Computed values

DD-PBE0 run on an O vacancy in amorphous In-Ga-Zn oxide (In:Ga:Zn = 3:1:2), 168-atom sample no. 1, Fermi level at the conduction band minimum, against ½O2 (remark: a learned potential made the glass; not checked against measurements; corrected for the glass's own relaxation) finished: E_f + Em (lowest formation energy, long-range migration barrier), q = +2 = 3.17 eV
HISS run on oxygen vacancy in amorphous In–Ga–Zn–O (In:Ga:Zn = 1:3:6), mean over samples, Fermi level at the conduction band minimum, against ½O2 (remark: a learned potential made the glass; not checked against measurements) finished: E_f + Em (lowest formation energy, long-range migration barrier), q = +2 = 5.24 eV